Sr3Y2Pt4 (space group No. 12) by r2SCAN -> mean distance from Y to its 4 nearest neighbours 2.947 Å, mean distance from Sr to its 4 nearest neighbours 3.085 Å